| Crystal | Space group | System | Method | Remark | Result |
|---|---|---|---|---|---|
| Sn5Ge10Si | P3m1 | neutral Li interstitial, 48-atom cell | GAM | - | calculated energy of the lowest unoccupied state relative to the highest occupied state 0.000 eV |
| orthorhombic CaMo2O4 | Imma, No. 74 | W dopant on a Mo site, 1 in 8 | PBEsol | doubtful: the cell isn't fully relaxed | calculated energy of the lowest unoccupied state relative to the highest occupied state 0.000 eV |
| zinc silicate phase II | - | As dopant on a Zn site, 1 in 8 | HSE06 | - | calculated energy of the lowest unoccupied state relative to the highest occupied state 2.065 eV; net magnetic moment of the simulation cell (spin only) 1 μ_B; largest local magnetic moment (spin contribution) 0.421 μ_B |
| tetragonal strontium zinc tungstate (Sr2ZnWO6) | I4/m, No. 87 | K dopant on a Sr site, 1 in 6 | r²SCAN+rVV10 | - | calculated energy of the lowest unoccupied state relative to the highest occupied state 0.000 eV |
| triclinic ordered Sn0.25Ge0.5625Si0.1875 | P1, No. 1 | In dopant on a Ge site (site 7 of 9), 1 in 18 | HSE06 | - | calculated energy of the lowest unoccupied state relative to the highest occupied state 0.000 eV |
| inverse perovskite InNTi3 | - | Zr dopant on a Ti site, 8.33% Zr | HSE06 | - | calculated energy of the lowest unoccupied state relative to the highest occupied state 0.000 eV |
| orthorhombic ordered Si0.5Ge0.375Sn0.125 | Amm2, No. 38 | neutral Si vacancy (next to 2 Ge, 1 Si and 1 Sn), 32-atom cell | HSE06 | - | calculated energy of the lowest unoccupied state relative to the highest occupied state 0.000 eV |
| magnesium metasilicate post-perovskite | - | Pd dopant on a Mg site, 1 in 12 | r2SCAN | - | calculated energy of the lowest unoccupied state relative to the highest occupied state 1.616 eV |
| tetragonal AlFe2Ta | P4/mmm, No. 123 | Zn dopant on an Al site, 1 in 8 | HSE06 | - | calculated energy of the lowest unoccupied state relative to the highest occupied state 0.000 eV |
| Ge2SnF8 | - | neutral F vacancy (site 1 of 3) in a sheet, 33-atom cell | HISS | - | calculated energy of the lowest unoccupied state relative to the highest occupied state 2.356 eV; net magnetic moment of the simulation cell (spin only) 1 μ_B; largest local magnetic moment (spin contribution) 0.235 μ_B |
| tetragonal ordered Mg0.5Cd0.25Hg0.25Se | I-42m, No. 121 | Bi dopant on a Se site, 1 in 16 | PBEsol | - | calculated energy of the lowest unoccupied state relative to the highest occupied state 0.000 eV |
| monoclinic ordered AgInSe1.5Te0.5 | C2, No. 5 | As dopant on a Te site, 1 in 4 | optPBE-vdW | - | calculated energy of the lowest unoccupied state relative to the highest occupied state 0.000 eV |
| triclinic Ag3Br6Cs | P1, No. 1 | - | HSE06 | doubtful: the k-points may have missed a band edge, or a crossing of bands | calculated energy of the lowest unoccupied state relative to the highest occupied state 0.231 eV |
| orthorhombic Ge2Si4Sn | Imm2, No. 44 | - | LDA | - | calculated energy of the lowest unoccupied state relative to the highest occupied state 0.016 eV |
| tetragonal CuLiO4Sr2 | P4/mmm, No. 123 | neutral antisite Cu on the Li sublattice, 32-atom cell | HSE06 | doubtful: the run may have ended in a false, metastable or unconverged electronic or spin state | calculated energy of the lowest unoccupied state relative to the highest occupied state 0.000 eV; net magnetic moment of the simulation cell (spin only) 0.000 μ_B; largest local magnetic moment (spin contribution) 0.499 μ_B |
| tetragonal Cl5CoCs3 | I4/mcm, No. 140 | neutral Cu interstitial, 36-atom cell | HSE06 | - | calculated energy of the lowest unoccupied state relative to the highest occupied state 1.062 eV; net magnetic moment of the simulation cell (spin only) 11 μ_B; largest local magnetic moment (spin contribution) 2.644 μ_B |
| YZn3P3 | P63/mmc | - | HSE06 | - | calculated energy of the lowest unoccupied state relative to the highest occupied state 0.828 eV |
| trigonal Ge8SiSn3 | P3m1, No. 156 | As dopant on a Si site, 1 in 4 | HSE12 | - | calculated energy of the lowest unoccupied state relative to the highest occupied state 0.000 eV |
| monoclinic Hg4Se3Te3Zn2 | Pm, No. 6 | Bi dopant on a Te site (next to 4 Hg), 1 in 6 | HSE06 | - | calculated energy of the lowest unoccupied state relative to the highest occupied state 0.000 eV |
| cubic nickel monoxide (NiO) | Fm-3m, No. 225 | Au dopant on a Ni site, 12.5% Au | LDA+U | not the ground state | calculated energy of the lowest unoccupied state relative to the highest occupied state 0.000 eV |
| BaAg2GeSe4 | I222 | - | LDA | - | calculated energy of the lowest unoccupied state relative to the highest occupied state 0.032 eV |
| tetragonal BCuS2 | I-42d, No. 122 | Co dopant on a Cu site, 1 in 8 | HSE06 | - | calculated energy of the lowest unoccupied state relative to the highest occupied state 1.688 eV; net magnetic moment of the simulation cell (spin only) 2 μ_B; largest local magnetic moment (spin contribution) 1.817 μ_B |
| Cd5Hg2Se7 | P1 | - | LDA | - | calculated energy of the lowest unoccupied state relative to the highest occupied state 0.000 eV |
| Zr2Br5Cl | Amm2 | Nb substituting for Zr, 1 in 8 | r²SCAN+D3(BJ) | - | calculated energy of the lowest unoccupied state relative to the highest occupied state 0.000 eV |